DFT results

Formula	Symmetry	System	Functional	Remark	Result
volume diffusion of manganese in copper	-	-	r2SCAN+rVV10	the same calculation in r2SCAN missed its lab check	diffusion activation energy Q, including any defect formation 2.01 eV
monoclinic HfO2	P21/c, #14	Ag substituting for Hf (Ag_Hf), charge -2, spin 1/2, about C1 symmetry, nucleus: O with 3 Hf at 2.08 to 2.20 Å and 1 Ag at 2.13 Å, 2.13 Å from the atom with the most spin	PBEsol on HSE06 geometries	-	isotropic hyperfine interaction with the oxygen-17 nucleus -33.2 MHz; ¹⁷O dipolar hyperfine coupling T (A∥ = a_iso + 2T) -13.4 MHz; ¹⁷O NQCC -1.63 MHz; net spin within the atom's Voronoi cell 0.082 electrons
4H-polytype SiC(0001) with every topmost Si atom bearing one OH	-	ordered monolayer of the aminosilane C10H16F9NSi (O-H* + R-SiMe2(NMe2) → O-SiMe2R* + HNMe2, R = 1H,1H,2H,2H-perfluorohexyl), 2.04 × 10¹⁴ molecules/cm², 1 per cell	optB88-vdW on rev-vdW-DF2 geometries	this kind of calculation missed its lab check; on the hexagonally stacked one of this polytype's two terraces; such changes were mostly too negative; the uncoated slab has two close forms, which differ in work function	coating-induced work function change Δφ from the vacuum level shift under flat-band conditions 0.52 eV
amorphous In-Ga-Zn oxide (In:Ga:Zn = 5:1:6)	-	O atom (bonded to 2 In and 2 Zn; 2.73 Å from the defect) at an O vacancy with one H 3.7 Å away (charge -1; as H on metal; the missing O was bonded to 2 In and 2 Zn; the metals nearest to the vacant site are Zn at 1.8 Å, In at 2.0 Å, Zn at 2.3 Å, In at 2.7 Å and In at 3.4 Å)	r2SCAN meta-GGA	not checked against measurements; a learned potential made the glass; it may ionize in a larger cell; metals trap two of the electrons, and in HSE06 such forms are almost never as stable as charge +1; without the cell's charged background, about 0.2 eV higher per unit of positive charge; with the core hole its sign may differ	O 1s BE shift (initial state only) vs. mean O BE of the defect-free film 0.32 eV; O 1s BE shift (initial state only, same atom, defective minus pristine) 0.27 eV
β-Si3N4	P63/m	C on Si's site next to Hf on Si's site, charge -1, spin 1/2, about Cs symmetry, nucleus: Si with 4 N at 1.73 to 1.74 Å, 2.65 Å from the atom with the most spin, mean of 2 alike	HSE06 hybrid DFT	-	net spin within the atom's Voronoi cell 0.015 electrons; s-orbital spin population in the atom's PAW sphere 0.003 electrons; PAW-sphere p spin population of the atom 0.004 electrons; integrated d spin density inside the atomic PAW sphere 0.003 electrons
wurtzite AlN	P63mc, #186	B–vacancy complex (B_Al–V_N), charge +2, spin 1/2, about Cs symmetry, nucleus: Al with 3 N at 1.82 to 1.83 Å, 3.45 Å from the atom with the most spin	HSE06 hybrid DFT	-	e²qQ/h of ²⁷Al 27.8 MHz; asymmetry of the EFG tensor 0.02; net spin within the atom's Voronoi cell 0.137 electrons; s-orbital spin population in the atom's PAW sphere 0.001 electrons; PAW-sphere p spin population of the atom 0.014 electrons; integrated d spin density inside the atomic PAW sphere 0.006 electrons
aqueous [Cr(NH2OH)(OH)(H2O)4]²⁺ ion	-	octahedral, quartet, ligand bound by 1 O on N, protonated at amine N; ligand, in any protonation state: hydroxylamine	ωB97M-V/SMD//B3LYP-D4 with no outer waters	-	Cr partial atomic charge (IAO) 1.54 e; total IAO charge on coordinated NH2OH 0.27 e; average H2O ligand charge (IAO) 0.18 e; OH ligand charge (IAO) -0.52 e; IAO charge on the most positive H 0.446 e; unpaired spin population on the Cr atom 2.91
*CH2CHC + *O → *CHCHC + *OH on Pt(111)	-	-	harmonic transition-state theory on r2SCAN+rVV10//rev-vdW-DF2	the same calculation in rev-vdW-DF2 missed its lab check on barriers	log10(kf/s⁻¹) at 200 °C, per site at unit coverages -1.4; log10(kf/s⁻¹) at 300 °C, per site at unit coverages 1.1; log10(kf/s⁻¹) at 400 °C, per site at unit coverages 2.9; log10(k_rev/s⁻¹) at 300 °C, per site at unit coverages 3.9
substitutional Rh replacing one Si atom at a depth of 2.7 Å beneath the Si-terminated hexagonal MoSi2(10-11) surface	-	-	rev-vdW-DF2	this method missed its lab check on pure metals	substitutional formation energy E_form (Rh supplied by solid rhodium, Si removed to solid silicon) 0.87 eV; segregation energy ΔE_seg referenced to a like site 4.5 Å beneath the surface (negative values favour this site) -0.52 eV
pre-reactive complex for gas-phase ligand exchange between TiH2I2 and AlH3 to form TiH3I and AlH2I	-	spin multiplicity 1	ωB97X-D3(BJ)	-	Ti-I internuclear distance for the bond broken in going from reactants to products 2.53 Å; bond order (Mayer) of the Ti–I bond broken on going from reactants to products 1.23; Al-H internuclear distance for the bond broken in going from reactants to products 1.70 Å; bond order (Mayer) of the Al–H bond broken on going from reactants to products 0.57; Ti–H separation for the bond created by the reaction 1.88 Å; Mayer bond index of the Ti-H bond that the reaction creates 0.41
SiO2(101) surface (α-cristobalite) bearing 4.9 OH/nm² as single silanols	-	reaction O-SiMe3* + Zr(NMe2)4 → O-Zr(NMe2)3* + SiMe3(NMe2) (inhibitor's displacement; following O-H* + SiMe3(NMe2) → O-SiMe3* + HNMe2; the grafted Si is bonded to one O of the surface), 1.63 nm² surface cell	r2SCAN+rVV10	not checked against measurements; a barrierless path may exist; includes a rearrangement after desorption; the saddle may be that of another motion	overall activation energy, largest rise from any state to a later one, with desorption included 1.80 eV
N diffusion along the Σ9 (114)[1-10] symmetric tilt grain boundary in fcc Rh	-	-	r2SCAN meta-GGA	this method missed its lab check	activation enthalpy of diffusion in the [1-10] direction, including any defect formation enthalpy 1.08 eV; activation enthalpy of diffusion in the [22-1] direction, including any defect formation enthalpy 1.98 eV; activation energy in the easiest direction minus the bulk value -0.16 eV; difference between grain-boundary and bulk activation energies plus segregation energy (lowest-barrier direction) -1.40 eV
cleavage of one Al–N(CH3)2 bond in adsorbed Al(N(CH3)2)3 to give Al(N(CH3)2)2* + N(CH3)2* on the mixed-terminated (Al/Sc) Al3Sc(111) slab precovered by 5.4 I atoms per nm²	-	surface cell area 2.03 nm²	harmonic transition-state theory on rev-vdW-DF2	this method missed its lab check on clean surfaces' barriers; any barrier to entering the layer is left out; may be too fast, as any rise to the separated fragments isn't counted	decadic logarithm of the reactive sticking coefficient at 300 °C in the absence of blocking by the layer -7.3
amorphous InGaO_x (In/Ga = 1/2)	-	O atom (bonded to 4 Ga; 2.68 Å from the defect) at interstitial H (charge -1; as H on metal; nearest metals Ga at 1.6 Å, Ga at 1.8 Å, Ga at 2.9 Å, Ga at 3.1 Å and In at 3.2 Å)	r2SCAN meta-GGA	such values missed their lab check; a learned potential made the glass; usually not the lowest form at this charge; includes a lasting rearrangement of the glass	electric quadrupole coupling constant C_Q of the O-17 nucleus -2.52 MHz; asymmetry ηQ of the quadrupole coupling tensor 0.79
bilayer of MoSiGeN4 (N-Ge-N-Mo-N-Si-N from the bottom) on MoSi2N4 in AbBcBbA BaAcAaB stacking	-	stacking listed bottom to top, anions in uppercase, layers strained to a common in-plane lattice constant	DFT-LDA	not checked against measurements	spacing of the atomic planes bounding the van der Waals gap 2.799 Å; electrostatic potential difference (vacuum above minus vacuum below) 644.3 mV; rigid-layer shear mode frequency 23.8 cm⁻¹; wavenumber of the rigid-layer breathing mode 31.2 cm⁻¹
NiAl	Pm-3m, #221	randomly distributed Pt_Ni substitutional defects, c = 25.0/100 per lattice site, or 50% relative to Ni sites only	DFT (PBEsol)	-	theoretical density 9.75 g/cc; volume dilatation referred to a perfect lattice of as many sites (uncertain by no less than 0.5 percentage points) 12.3 %